Calculated properties

crystal; symmetry; system; theory; remark; highest phonon wavenumber at q = 0 (without LO–TO splitting) [cm^-1]
Ta6Cd3Ag intermetallic; Amm2; -; PBEsol; without LO-TO splitting; 190
Ba2InO4; I4/mmm; -; PBEsol; without LO-TO splitting; 598
Hg3S2Te; P3m1; -; PET-OMat-S+D3(BJ) (machine-learned potential); without LO-TO splitting; 268
GeS2; I-42d; -1.2% biaxial strain in the (110) plane; r²SCAN; without LO-TO splitting; 408
Mg2YSbO6; R-3; -; r2SCAN+D3(BJ); without LO-TO splitting; 711
CdGaAsSe; R3m; on the lattice of CdInAsSe; LDA; without LO-TO splitting; 214
ScRhAu2 intermetallic; P4/mmm; -; PET-MAD-S 1.6 (machine-learned potential); without LO-TO splitting; 219
strontium copper arsenide (SrCuAs); P63/mmc; -; PET-OMat-S (machine-learned potential); without LO-TO splitting; 189